W(110), with half a layer of O in threefold hollows (2×1), surface O atom (bonded to 2 W, and to Mo of the adsorbate; 0.4 Å above the adsorbate-free surface's top heavy atom) beside reacted MoF6 (split into F5Mo (on O and W) and F (on W)), coverage 0.88 per nm² | r²SCAN+rVV10 (remark: other products may be lower) | shortest O–W bond: 2.07 Å | max. O-W bond distance: 2.12 Å | substrate–adsorbate bond distance d(O–Mo): 1.92 Å